Calculated properties

PET-MAD-S 1.6 (machine-learned potential) run on SrHfP2 [R3m], (11-20) surface, 7.6 Å film finished: surface energy = 1.0 J/m2